[r²SCAN+rVV10] organosilicate glass (SiCOH) with two methyl groups to three Si (modelled as Si27C18O45H54), reaction Si-O + NH3 → Si-NH2 + H-O of one molecule with one Si-O bond, at one 1.61 Å bond picked as typical, with the attacked Si bonded to 4 O, and the leaving O to 2 Si at an angle of 139° to the bond, in the product (remark: the glass is a bond-switching model): Si(attacked)–O(leaving) distance = 4.07 Å, distance from the molecule-derived N to the attacked Si site = 1.70 Å, separation between the incoming molecule's N and the transferred H = 1.93 Å, distance between the leaving-group oxygen and the transferring hydrogen = 0.98 Å
[r²SCAN+rVV10] densified form of amorphous SiO2, reaction Si-O + HF → Si-F + H-O of one molecule with one Si-O bond, pre-reaction complex at one 1.65 Å bond chosen for a low-energy transition state, attacked Si bonded to 4 O, leaving O bonded to 2 Si, Si–O–Si angle 123° (remark: the glass is a bond-switching model): Si(attacked)–O(leaving) distance = 1.65 Å, distance from the molecule-derived F to the attacked Si site = 3.26 Å, separation between the incoming molecule's F and the transferred H = 0.96 Å, distance between the leaving-group oxygen and the transferring hydrogen = 2.91 Å
[r²SCAN+rVV10] amorphous organosilicate dielectric (SiCOH) averaging 0.33 methyl groups per silicon atom (simulated as Si30C10O55H30), reaction Si-O + H2 → Si-H + H-O of one molecule with one Si-O bond, precursor state, intact molecule beside a representative 1.61 Å bond in a 132° Si–O–Si bridge, target Si bound to 4 O, departing O to 2 Si (remark: the glass is a bond-switching model): Si(attacked)–O(leaving) distance = 1.61 Å, r(Si_attacked–H_mol) for the molecule's attacking atom = 4.02 Å, H(attacking)–H(transferred) distance = 0.75 Å, distance between the leaving-group oxygen and the transferring hydrogen = 3.71 Å
[r²SCAN+rVV10] amorphous SiOCN with 11 at.% H (Si40O40N18C10H14 model), reaction Si-O + H2O → Si-OH + H-O of one molecule with one Si-O bond, unreacted molecule next to one representative bond, d(Si–O) = 1.62 Å, ∠Si–O–Si = 120°, attacked Si bound to 3 O + 1 N, leaving O to 2 Si (remark: the glass is a bond-switching model): Si(attacked)–O(leaving) distance = 1.62 Å, distance from the molecule-derived O to the attacked Si site = 6.29 Å, separation between the incoming molecule's O and the transferred H = 0.97 Å, distance between the leaving-group oxygen and the transferring hydrogen = 5.27 Å
[r²SCAN+rVV10] BPSG oxide with atomic ratios B/Si = 3/14 and P/Si = 2/14 (simulation cell Si28B6P4O75), reaction Si-O + NH3 → Si-NH2 + H-O of one molecule with one Si-O bond, at one 1.63 Å bond picked for a low transition state, with the attacked Si bonded to 4 O, and the leaving O to 1 P and 1 Si at an angle of 151° to the bond, at the transition state (remark: the glass is a bond-switching model): Si(attacked)–O(leaving) distance = 2.50 Å, distance from the molecule-derived N to the attacked Si site = 1.84 Å, separation between the incoming molecule's N and the transferred H = 1.05 Å, distance between the leaving-group oxygen and the transferring hydrogen = 1.66 Å
[r²SCAN+rVV10] organosilicate glass (SiCOH) with CH2 as a quarter of its bridges (modelled as Si32C16O48H32), reaction Si-O + H2 → Si-H + H-O of one molecule with one Si-O bond, at one 1.62 Å bond picked as typical, with the attacked Si bonded to 3 O and 1 C, and the leaving O to 2 Si at an angle of 138° to the bond, in the product (remark: the glass is a bond-switching model): Si(attacked)–O(leaving) distance = 2.43 Å, r(Si_attacked–H_mol) for the molecule's attacking atom = 1.47 Å, H(attacking)–H(transferred) distance = 1.92 Å, distance between the leaving-group oxygen and the transferring hydrogen = 0.98 Å
[r²SCAN+rVV10] amorphous silicon oxycarbide with 9% C and no H (modelled as Si42C10O64), reaction Si-O + NH3 → Si-NH2 + H-O of one molecule with one Si-O bond, at one 1.61 Å bond picked as typical, with the attacked Si bonded to 4 O, and the leaving O to 2 Si at an angle of 122° to the bond, with the molecule beside it, before it reacts (remark: the glass is a bond-switching model): Si(attacked)–O(leaving) distance = 1.66 Å, distance from the molecule-derived N to the attacked Si site = 1.90 Å, separation between the incoming molecule's N and the transferred H = 1.03 Å, distance between the leaving-group oxygen and the transferring hydrogen = 2.71 Å
[r²SCAN+rVV10] Si30B8O72 model of borosilicate glass with four B for every 15 Si, reaction Si-O + H2O → Si-OH + H-O of one molecule with one Si-O bond, pre-reaction complex at one 1.62 Å bond chosen for a low-energy transition state, attacked Si bonded to 4 O, leaving O bonded to 2 Si, Si–O–Si angle 149° (remark: the glass is a bond-switching model): Si(attacked)–O(leaving) distance = 1.63 Å, distance from the molecule-derived O to the attacked Si site = 3.34 Å, separation between the incoming molecule's O and the transferred H = 0.97 Å, distance between the leaving-group oxygen and the transferring hydrogen = 2.92 Å
[r²SCAN+rVV10] Si32P4O74 model of phosphosilicate glass with one phosphorus atom per eight silicon atoms, reaction Si-O + HF → Si-F + H-O of one molecule with one Si-O bond, in the final state of the reaction at Si in 4-fold O coordination, cleaving a typical 1.6 Å bond to O that linked 2 Si at an angle of 156° (remark: the glass is a bond-switching model): Si(attacked)–O(leaving) distance = 2.69 Å, distance from the molecule-derived F to the attacked Si site = 1.58 Å, separation between the incoming molecule's F and the transferred H = 4.07 Å, distance between the leaving-group oxygen and the transferring hydrogen = 0.97 Å
[r²SCAN+rVV10] fluorosilicate glass (SiOF) with 7% F (modelled as Si36F8O68), reaction Si-O + HCl → Si-Cl + H-O of one molecule with one Si-O bond, at one 1.59 Å bond picked as typical, with the attacked Si bonded to 1 F and 3 O, and the leaving O to 2 Si at an angle of 153° to the bond, at the transition state (remark: the glass is a bond-switching model; the attacked bond doesn't fully break): Si(attacked)–O(leaving) distance = 1.79 Å, distance from the molecule-derived Cl to the attacked Si site = 2.31 Å, separation between the incoming molecule's Cl and the transferred H = 2.17 Å, distance between the leaving-group oxygen and the transferring hydrogen = 1.00 Å